According to r2SCAN meta-GGA, a (10-10) slab of B8 aluminum phosphide (a half-occupied layer of Al termination above P) has a tensile surface stress τ averaged over in-plane directions of -2.4 N/m.
According to r2SCAN meta-GGA, a (10-11) slab of rhombohedral BaGdO2 (space group R-3m) (a half-occupied layer of Gd termination above O) has a tensile surface stress τ averaged over in-plane directions of 0.5 N/m.